Simulation summary

r2SCAN+rVV10 gives Sn2MoS4Se2 [C2/m] a mean distance from the Mo site to its 6 nearest neighbours of 2.520 Å. DFT (PBEsol) predicts that MgZnMo2O8 [P2] has a mean distance from the Mo site to its 6 nearest neighbours of 1.942 Å. r2SCAN+rVV10 gives SnMoSSe3 [Cm] a mean distance from the Mo site to its 6 nearest neighbours of 2.526 Å.